Task: estimate the r²SCAN result for cubic Ni<sub>3</sub>CuN (Pm-3m).
Answer: crystal density 8.31 g/cm^3, energy above the convex hull of competing phases -13 meV per atom, E<sub>coh</sub> 4.53 eV per atom and Fermi-level density of states 0.64 per eV per atom

Q: What does r²SCAN give for orthorhombic Fe<sub>5</sub>Co<sub>2</sub>Al (Pmma)?
A: The crystal density is 7.45 g/cm^3, the energy above the convex hull of competing phases is 35 meV per atom, the E<sub>coh</sub> is 4.72 eV per atom and the Fermi-level density of states is 0.36 per eV per atom.

Q: What does r²SCAN give for LiScTi2O6 (R3)?
A: The crystal density is 3.84 g/cm^3, the energy above the convex hull of competing phases is -6 meV per atom and the E<sub>coh</sub> is 6.53 eV per atom.

Q: What does r²SCAN+rVV10 give for tetragonal Li<sub>4</sub>RuH<sub>6</sub> (P4/mnc)?
A: The crystal density is 2.22 g/cm^3, the energy above the convex hull of competing phases is 10 meV per atom and the E<sub>coh</sub> is 2.95 eV per atom.

Task: estimate the r²SCAN+rVV10 result for monoclinic ordered Rb<sub>0.5</sub>Na<sub>0.5</sub>InF<sub>3</sub> (Pc).
Answer: crystal density 4.70 g/cm^3, energy above the convex hull of competing phases 31 meV per atom and E<sub>coh</sub> 4.02 eV per atom

Q: What does r²SCAN+rVV10 give for V2O5 (P21/m)?
A: The crystal density is 3.54 g/cm^3, the energy above the convex hull of competing phases is 47 meV per atom and the E<sub>coh</sub> is 5.90 eV per atom.
Experiment gives V2O5 (Pmmn) a cohesive energy of 5.6292 eV per atom (0 K). Experiment gives V2O5 (shcherbinaite, Pmmn) a density of 3.36 g/cm³ (synthetic).

Q: What does r²SCAN+rVV10 give for monoclinic NiPdP<sub>4</sub> (P2/c)?
A: The crystal density is 5.12 g/cm^3, the energy above the convex hull of competing phases is 36 meV per atom and the E<sub>coh</sub> is 4.36 eV per atom.

Task: estimate the r²SCAN result for trigonal CaZrP<sub>2</sub> (P-3m1).
Answer: crystal density 3.66 g/cm^3, energy above the convex hull of competing phases 118 meV per atom, E<sub>coh</sub> 5.01 eV per atom and Fermi-level density of states 0.13 per eV per atom

Task: estimate the r²SCAN result for orthorhombic Rh<sub>2</sub>PtIn<sub>3</sub> (Immm).
Answer: crystal density 12.25 g/cm^3, energy above the convex hull of competing phases 49 meV per atom, E<sub>coh</sub> 4.46 eV per atom and Fermi-level density of states 0.28 per eV per atom

Task: estimate the r²SCAN result for orthorhombic K<sub>2</sub>(NO<sub>2</sub>)(NO<sub>3</sub>) (Pmn2<sub>1</sub>).
Answer: crystal density 2.03 g/cm^3, energy above the convex hull of competing phases 11 meV per atom and E<sub>coh</sub> 3.85 eV per atom

Task: estimate the r²SCAN result for tetragonal Ta<sub>7</sub>Nb<sub>2</sub>Bi<sub>2</sub> (I4/mmm).
Answer: crystal density 13.70 g/cm^3, energy above the convex hull of competing phases 20 meV per atom, E<sub>coh</sub> 6.65 eV per atom and Fermi-level density of states 0.94 per eV per atom

Task: estimate the r²SCAN+U result for monoclinic Li<sub>11</sub>Ti<sub>6</sub>O<sub>18</sub> (P2<sub>1</sub>/m).
Answer: crystal density 3.39 g/cm^3, energy above the convex hull of competing phases 48 meV per atom and Fermi-level density of states 0.30 per eV per atom